| Crystal | Space group | Functional | Remark | Result |
|---|---|---|---|---|
| Pm-3m BaNbO3(100) on I4mm Pb2ZrTiO6(110) [perovskite (100)] | - | r2SCAN+rVV10 | - | shortest distance across 2.01 Å; interface dipole -0.456 eV |
| α-Ge3N4(10-10)/SiO2(100) [P41212] interface | - | r2SCAN+rVV10 with HSE06 band edges | - | valence offset (film less substrate) 2.32 eV; conduction offset (film less substrate) -1.41 eV |
| cubic KCl(100) deposited on TiO2(100) [P42/mnm] | - | r2SCAN+rVV10 | - | work of separation 0.358 J/m²; shortest distance across 2.61 Å; interface dipole -0.768 eV |
| cubic ScSb(100) deposited on rhombohedral Ni3Se2(10-11) | - | r2SCAN+rVV10 | - | work of separation 1.42 J/m²; shortest distance across 2.59 Å; contact potential -0.319 eV |
| P21/c Pb2O3(10-1) on Fm-3m CaS(100) | - | r2SCAN+rVV10 | - | work of separation 0.694 J/m²; shortest distance across 2.27 Å; interface dipole 0.434 eV |
| Tm on top of In2AsP(001) | - | r2SCAN with HSE06 band edges | this method failed a lab check: a barrier's change between two contacts on one III–V crystal; this method failed a lab check: a barrier's change between two nitrides or other such compounds on Si or Ge; 4f levels left out | electron barrier -0.263 eV; hole barrier 1.01 eV |
| AlxGa1−xAs (x = 0.625)–AlxGa1−xAs (x = 0.375) heterointerface, strained to GaAs (110) | - | HSE06 + SOC | - | electron barrier from the first layer into the second 1.11e-05 eV; hole barrier from the first layer into the second -0.141 eV; theoretical first layer's gap 1.95 eV; theoretical second layer's gap 1.81 eV |
| hexagonal MgB2(0001)/antifluorite Na2O(110) stack, fit 4 | - | r2SCAN+rVV10 with HSE06 band edges | this method failed a lab check: a barrier's change between two metals on one substrate | electron barrier -0.0386 eV; hole barrier 3.63 eV |
| hexagonal Zr(10-10) deposited on orthorhombic Cu3Ge(100), fit 2 | - | r2SCAN+rVV10 | - | work of separation 3.38 J/m²; shortest distance across 2.53 Å; contact potential -0.741 eV |
| Fd-3m Mg2GeO4(111) on I41/amd TbPO4(110) | - | r2SCAN+rVV10 with HSE06 band edges | 4f levels left out | valence offset (film less substrate) 0.0804 eV; conduction offset (film less substrate) -2.58 eV |
| β-Zr2N2S(0001)/trigonal CaMg2As2(0001) interface | - | r2SCAN+rVV10 with HSE06 band edges | - | valence offset (film less substrate) -1.11 eV; conduction offset (film less substrate) -1.52 eV |
| MgZnSe2 | I-42d | r2SCAN meta-GGA | - | theoretical band gap 2.59 eV |
| In0.125Al0.6875Ga0.1875N–GaN heterointerface, strained to GaN (0001) | - | HSE06 + SOC | - | electron barrier from the first layer into the second -0.347 eV; theoretical second layer's gap 3.22 eV |
| ScAlCO | P63mc | HSEsol | - | formation energy -1.91 eV per atom |
| cubic BaZrO3(110) deposited on tetragonal CdSnP2(110) | - | r2SCAN+rVV10 | - | work of separation 1.16 J/m²; shortest distance across 2.07 Å; interface dipole -1.28 eV |
| W on top of CdSe(10-10) | - | r2SCAN with HSE06 band edges | this method failed a lab check: a barrier's change between two contacts on one III–V crystal; this method failed a lab check: a barrier's change between two nitrides or other such compounds on Si or Ge | electron barrier -0.353 eV; hole barrier 1.77 eV |